Computed values

transition-state theory on r2SCAN+rVV10 (no better than guessing on published processes) run on W(110) (bare) against a-Si3N4 terminated by NH2 at 4.3 per nm² and NH at 4.3 per nm², initial uptake of SiH2I2 after the inhibitor (dimethylamino)trimethylsilane (100 Pa; a full layer wherever it stays), partial pressure of the precursor: 10 Pa (remark: this method missed its lab check on sticking probabilities; first steps on ideal surfaces, not a film's selectivity; one patch of a glass that a learned potential made; the slab has a lower form; this approach missed its lab check on selectivity; uptake on W(110) is rough) finished: log10(R_W(110)/R_Si3N4) for uptake at 250 °C = -6.5, log10(R_W(110)/R_Si3N4) for uptake at 400 °C = -4.9, log10(R_W(110)/R_Si3N4) for uptake at 550 °C = -3.8